Calculated properties

With r²SCAN+rVV10, we obtain for Ruddlesden-Popper Ca3Ti2O7(110) on hexagonal ZnO(10-10), lattice match 2 a work of separation of 1.30 J/m², a shortest film–substrate distance of 1.98 angstrom and a dipole potential step across the interface of -0.970 eV.